Task: estimate the transition-state theory on optB88-vdW//r²SCAN+rVV10 result for (cyclopentadienyl)tris(dimethylamido)hafnium adsorbed on a full inhibitor layer of butanethiol (bound by BuSH → C4H9S* + ½ H2; 6.1 per nm²) on bare W(110) (1.48 nm² cell, gas at 10 Pa) (remark: not checked against measurements; with estimated vibrations).
Answer: base-10 logarithm of the equilibrium fractional coverage of the intact adsorbate at 250 °C, without reactions -9.1

Q: What does optB88-vdW//r²SCAN+rVV10 give for bis(ethylcyclopentadienyl)ruthenium adsorbed on a full inhibitor layer of benzoic acid (bound by PhCOOH → C7H5O2* + ½ H2; 1.9 per nm²), less one molecule per cell, on clean (0001) facet of Ru (simulation cell cross-section 1.57 nm²) (remark: not checked against measurements; the inhibitors move aside, over an unknown barrier)?
A: The adsorption energy for molecular (undissociated) adsorption, negative if favourable is -2.17 eV.